r²SCAN gives Ru32Cu8C in P-3m1 (no spin) a ρ of 11.64 g/cm3, a cohesive energy of the solid of 5.76 eV/atom and an electronic density of states at the Fermi level N(E_F) of 0.742 per eV per atom.
r²SCAN predicts that KO3Sb in Pm-3m has a ρ of 5.57 g/cm3, a cohesive energy of the solid of 4.08 eV/atom and an electronic density of states at the Fermi level N(E_F) of 0.035 per eV per atom.
r²SCAN+rVV10 predicts that CsAgBr2 in Cmcm has a net magnetic moment μ of 0.00 Bohr magnetons per atom.
r²SCAN gives ScCu in Pnma a bulk elastic modulus of 90 GPa.
r²SCAN+rVV10 gives the As4Ge2NiSn(001) surface in I-42m (spin-unpolarized) a surface energy γ of 0.80 J/m^2.
optB86b-vdW predicts that TaMoTe (tantalum molybdenum telluride) in P4/nmm has a calculated band gap of 0.00 eV.
HSE06 predicts that Ge4InKS4Se6 in C2 has a calculated minimum direct band gap of 3.21 eV and a calculated fundamental gap including spin–orbit effects of 3.00 eV.
r²SCAN gives the (21-32) facet of BaPd5 intermetallic in P6/mmm a surface energy γ of 1.31 J/m^2.